Compound  Space group  System  Theory  Remark  Result
cubic Lu₂RuIr  Fm3̄m  on the lattice of Sc2RuIr  MACE-MPA-0 (machine-learned potential)  -  bulk modulus 225 GPa
monoclinic Eu₂Pd₂Ag  C2/c  -  PBEsol  -  D(E) averaged from about 0.2 eV below to about 0.2 eV above EF 2.938 states/eV per atom; spin polarization near the Fermi level 89.27 %; shear modulus (VRH average) 24.45 GPa; isotropic Young's modulus in the Voigt–Reuss–Hill (VRH) scheme 65.77 GPa; highest spin magnetic moment among all atomic sites 6.764 μB; VRH Poisson's ratio 0.345
rhombohedral TiSn₂Te₆  R3̄  R3 order with 67% unlike pairs  rev-vdW-DF2  doubtful: it relaxed to a cell whose proportions differ from the given one's by over 8%  D(E) averaged from about 0.4 eV below to about 0.4 eV above EF 0.701 states/eV per atom; relative energy vs. the R3̄ ordering with 67% heteroatomic pairs 1.493 meV per atom
NiAs-type ScTe  -  -  LDA  -  optical reflectance for 589 nm light 31.75 %; refractive index at a wavelength of 589 nm 2.257; k (589 nm) 1.618; refractive index at a wavelength of 193 nm 1.740; k (193 nm) 2.312
MnFe3N4  Fmm2  -  LDA  -  D(E) averaged from about 0.4 eV below to about 0.4 eV above EF 0.825 states/eV per atom
tetragonal Pd₆SbTe₂  I4mm  at 10 GPa  HISS  -  volume per atom 17.5 Å3/atom
orthorhombic Ca₃PbSe₄  Imma  -  PBEsol  doubtful  average electron effective mass 0.20 m0
rhombohedral TiZr₃C₃  R3m  -  rMS-RPBEl  -  D(E) averaged from about 0.2 eV below to about 0.2 eV above EF 0.407 states/eV per atom
rhombohedral Ta₂WB₆  R3̄m  +1% uniaxial strain along [11-20]  MS-PBEl  -  calculated energy gap 0.00 eV
rhombohedral ScCuAl₄Ge₂  R3̄m  +1.2% shear strain between [0001] and [11-20]  vdW-DF2  -  D(E) averaged from about 0.2 eV below to about 0.2 eV above EF 0.208 states/eV per atom
tetragonal OsPt₆Ni  P4/mmm  -  MS0  doubtful: it includes the strain energy of another functional's geometry  ΔEf -0.01 eV per atom
cubic AuSnSb  F4̄3m  -  r²SCAN  -  unit cell dimension a 6.787 Å; density 9.293 g/cm3; avg. NN distance rNN 2.939 Å